{"compound": "spinel manganese dioxide", "system": "species: V VO2", "method": "r2SCAN+U", "energy given off on taking up solid V [eV per V atom]": 5.92, "mass that the first step takes up as V [%]": 12.3, "energy given off on taking up solid VO2 [eV per formula unit of VO₂]": 0.37, "mass that the first step takes up as VO2 [%]": 190.8}